{"compound": "CdTlRbBr₆", "space_group": "P312", "method": "r²SCAN+rVV10", "centre of gravity of the occupied Cd 4d states with respect to the top of the valence band [eV]": -6.78, "Br 4p PDOS per atom integrated over occupied states": 5.5, "centre of gravity of the occupied Br 4p states with respect to the top of the valence band [eV]": -1.02}
{"compound": "LaPI", "space_group": "C2/m", "method": "r²SCAN+rVV10", "centre of gravity of the occupied I 5p states with respect to the top of the valence band [eV]": -2.97}
{"compound": "CuBi₅S₈", "space_group": "C2", "method": "r2SCAN", "centre of gravity of the occupied S 3p states with respect to the top of the valence band [eV]": -3.18}
{"compound": "lead monotelluride", "space_group": "I4/mmm", "method": "r²SCAN+rVV10", "centre of gravity of the occupied Te 5p states with respect to the top of the valence band [eV]": -2.36}
{"compound": "dibismuth tritelluride", "space_group": "P-3m1", "method": "r²SCAN+rVV10", "centre of gravity of the occupied Te 5p states with respect to the top of the valence band [eV]": -2.17}
{"compound": "Nb₆LuCsCl₁₈", "space_group": "P-31c", "method": "r2SCAN", "centre of gravity of the occupied Nb 4d states with respect to the top of the valence band [eV]": -3.25, "Cl 3p PDOS per atom integrated over occupied states": 5.4, "centre of gravity of the occupied Cl 3p states with respect to the top of the valence band [eV]": -4.49}
{"compound": "Sr2ZnTeS5", "space_group": "Cmc21", "method": "r2SCAN", "centre of gravity of the occupied S 3p states with respect to the top of the valence band [eV]": -2.25}
{"compound": "PuSrH₂Cl₈", "space_group": "C2/m", "method": "r²SCAN+rVV10", "centre of gravity of the occupied Cl 3p states with respect to the top of the valence band [eV]": -1.93}